We ran rev-vdW-DF2 on surface decomposition of SiHOCH(CH3)2* to SiOCH(CH3)2* + H* on the Si termination of TiSi2(111) in the C54 phase (remark: not checked against measurements) and found that its reaction energy (each species adsorbed separately) is 0.10 eV.

We ran optB88-vdW//rev-vdW-DF2 on the dissociation of adsorbed HCl into adsorbed Cl and H on Ir(111) with 5.8 preadsorbed CO per nm² (1.03 nm² of surface per periodic cell) (remark: not checked against measurements) and found that its reaction energy (each species adsorbed separately) is -0.87 eV.

We ran rev-vdW-DF2 on the dissociation of adsorbed SiBr2CH3 into adsorbed CH3 and SiBr2 on the Si-terminated (112) surface of tetragonal MoSi2 (remark: not checked against measurements) and found that its reaction energy (each species adsorbed separately) is -0.18 eV.

We ran RPBE//rev-vdW-DF2 on the surface reaction SiH3OC(CH3)(CHC(CH3)(O))(ads) → SiH2OC(CH3)(CHC(CH3)(O))(ads) + H(ads) on CsCl-type RuSi(110) with Ru/Si termination (remark: not checked against measurements; a lower, chelated state may have been missed) and found that its reaction energy (each species adsorbed separately) is -0.10 eV.

When Ta(NH)Br* decomposition to TaBr* and NH* over the N-terminated (10-11) facet of epsilon-TaN is calculated with rev-vdW-DF2 (remark: this method puts whole depositions too far uphill), the reaction energy (each species adsorbed separately) is 0.29 eV.

We ran RPBE//r²SCAN+rVV10 on the reaction Mo(PhEt)2 → Mo(PhEt)* + PhEt* (Mo(PhEt)2 = bis(ethylbenzene)molybdenum) on clean Pt(111) surface (cell footprint 1.07 nm²) (remark: not checked against measurements; a structure isn't fully relaxed; its electronic state is in doubt) and found that its reaction energy (from the separated reactants to the adsorbed products) is -0.87 eV.

We ran optB88-vdW//rev-vdW-DF2 on the reaction AlH(CH3CH(CH3)O)* → AlH* + CH3CH(CH3)O* on Al-terminated γ-TiAl(110) (remark: this method puts whole depositions too far uphill) and found that its reaction energy (each species adsorbed separately) is 0.22 eV.

We ran ωB97M-V//r²SCAN+rVV10 on the reaction O-Hf(NEt2)3* → O-HfH(NEt2)2* + EtN=CHMe (β-hydride elimination; following O-H* + Hf(NEt2)4 → O-Hf(NEt2)3* + HNEt2; the grafted Hf is bonded to one O and one OH of the surface) on α-cristobalite SiO2(101) surface with a single-silanol density of 4.9 nm⁻² (cell cross-section 1.63 nm² parallel to the surface) (remark: not checked against measurements) and found that its reaction energy (to the separated products, at the best site found) is 2.17 eV.

We ran r²SCAN+rVV10 on the reaction butanal → butanal* (bound by its C and its O) on hydroxylated (-111) surface of monoclinic ZrO2, with 4.5 bridging OH groups per nm² (cell footprint 1.33 nm²) (remark: not checked against measurements) and found that its reaction energy (from the separated reactants to the adsorbed products) is -1.19 eV.

When CHOH* dissociation into CH* and OH* on the N/Ti-terminated TiN(100) surface is calculated with r²SCAN+rVV10//rev-vdW-DF2 (remark: not checked against measurements), the reaction energy (each species adsorbed separately) is -0.80 eV.

We ran RPBE//r²SCAN+rVV10 on the reaction C6H6N* + H2O → aniline + OH* at a full inhibitor layer of aniline (bound by aniline → C6H6N* + ½ H2; 2.0 per nm²) on clean W(110) surface (cell footprint 1.48 nm²) (remark: r2SCAN+rVV10 missed its lab check on layers' densities and losses) and found that its reaction energy (from the separated reactants to the adsorbed products) is -0.37 eV, its reaction energy (from the separated reactants to the separated products) is -0.18 eV and its desorption energy of the gaseous product is 0.19 eV.

We ran RPBE//rev-vdW-DF2 on the reaction Sc(Cp)* → Sc* + (Cp)* on Al/Sc-terminated Al3Sc(111) (remark: this method puts whole depositions too far uphill) and found that its reaction energy (each species adsorbed separately) is 1.56 eV.

When the reaction Al(N(CH3)2)2(Cp)* → Al(N(CH3)2)(Cp)* + N(CH3)2* on Al/Ni-terminated NiAl(110) is calculated with r²SCAN+rVV10//rev-vdW-DF2 (remark: this method puts whole depositions too far uphill), the reaction energy (each species adsorbed separately) is 0.19 eV.

When the reaction GeH2(g) → GeH2* (addition to dangling bonds; the Ge atom bridges the two sites) at the two atoms of one dimer (bare Ge and bare Ge) on H-terminated Si(001)-(2×1) except at the reaction site (cell cross-section 2.36 nm² parallel to the surface) is calculated with ωB97M-V//r²SCAN+rVV10 with a CCSD(T) cluster correction (remark: not checked against measurements), the reaction energy (from the separated reactants to the product) is -2.72 eV.

When the elementary step BH2I* + * → BHI* + H* on Mo(321) is calculated with r²SCAN+rVV10//rev-vdW-DF2 (remark: not checked against measurements), the reaction energy (each species adsorbed separately) is 0.05 eV.

We ran ωB97M-V//r²SCAN+rVV10 on the reaction Mo(CO)5* + H2 → Mo(CO)4(H2)* + CO on AlN(0001), with NH2 on three in four of the top Al atoms and NH3 on the rest, carrying the product of Mo(CO)6 → Mo(CO)5* + CO (cell footprint 1.00 nm²) (remark: not checked against measurements; the polar slab has an unscreened field) and found that its reaction energy (from the separated reactants to the adsorbed products) is 0.70 eV, its reaction energy (from the separated reactants to the separated products) is 0.85 eV and its desorption energy of the gaseous product is 0.15 eV.

When the reaction CH2CH* → C2H2* + H* on Co(0001) is calculated with rev-vdW-DF2 (remark: not checked against measurements), the reaction energy (each species adsorbed separately) is -0.77 eV.

We ran ωB97M-V//r²SCAN+rVV10 on the reaction Mo(MeCp)(CO)2(NO) → Mo(MeCp)(CO)(NO)* + CO (Mo(MeCp)(CO)2(NO) = dicarbonyl(methylcyclopentadienyl)(nitrosyl)molybdenum) at a full inhibitor layer of bis(dimethylamino)dimethylsilane (bound by SiMe2(NMe2)2 + H* → SiC4H12N* + C2H7N; 1.8 per nm²) on a-Al2O3 (7.2 OH/nm²) (cell footprint 1.11 nm²) (remark: not checked against measurements; one patch of a glass that a learned potential made; the slab has a lower form) and found that its reaction energy (from the separated reactants to the adsorbed products) is 0.14 eV and its reaction energy (from the separated reactants to the separated products) is 0.32 eV.

We ran RPBE//rev-vdW-DF2 on the reaction cyclo[C(CH(CH3)2)CHCH2C(CH3)CHCH]* → cymene* + H* on Ru(0001) (cymene: p-cymene) (remark: not checked against measurements) and found that its reaction energy (each species adsorbed separately) is -0.63 eV.

We ran PBE0-D3(BJ) on r²SCAN+rVV10 geometries on the reaction Si-O + HF → Si-F + H-O of one molecule with one Si-O bond in amorphous phase of Hf2Si2O5N2 (lowest identified by screening such bonds) (remark: the same calculation in r2SCAN+rVV10 missed its lab check on reaction energies; a learned potential made the glass; the search is unsure in glasses with a metal; the attacked bond doesn't fully break) and found that its reaction energy (from the free gas and the empty glass, negative if favourable) is -0.83 eV.

When the reaction Hf(N(CH3)2)2(NH)* + H* → Hf(N(CH3)2)(NH)* + HN(CH3)2* on Hf/N-terminated HfN(100) is calculated with r²SCAN+rVV10//rev-vdW-DF2 (remark: this method puts whole depositions too far uphill; the program warned about an electronic state), the reaction energy (each species adsorbed separately) is 1.26 eV.

When the dissociation of adsorbed C2H2 into adsorbed CHC and H on the Al/Ir-terminated IrAl(110) surface is calculated with optB88-vdW//rev-vdW-DF2 (remark: not checked against measurements), the reaction energy (each species adsorbed separately) is 0.55 eV.

When the formation of MoN* and H2O* from Mo(H2O)N* on the Mo/N-terminated (001) facet of β-phase Mo2N is calculated with rev-vdW-DF2 (remark: this method puts whole depositions too far uphill), the reaction energy (each species adsorbed separately) is 0.31 eV.

We ran r²SCAN+rVV10//rev-vdW-DF2 on the reaction cyclo[C(CH2CH3)(SiH2)CHCHCHCH]* → (EtCp)* + SiH2* on Ni/Si-terminated NiSi(010) (axes b < a < c) (remark: not checked against measurements) and found that its reaction energy (each species adsorbed separately) is -0.64 eV.